Calculated properties

1. Ruddlesden-Popper O4SnSr2 (I4/mmm), under biaxial strain of +0.75% in the (001) plane: PBE energy relative to the unstrained cell 0.944 meV/atom, mean in-plane stress, positive in tension 1.427 GPa
2. Al2BaTe4 (I422): PBEsol lowest optical phonon at the zone centre (negative if imaginary) 25.43 cm⁻¹
3. GeO8Ti3 (P312), uniaxial strain ∥ [0001]: -3%: GFN1-xTB (tight binding) hole mass (harmonic mean over directions) 2.326 m_e, energy relative to the unstrained cell 4.433 meV/atom, uniaxial stress, positive in tension -2.240 GPa
4. HfSiC2 (P63mc): HSEsol theoretical band gap 1.6 eV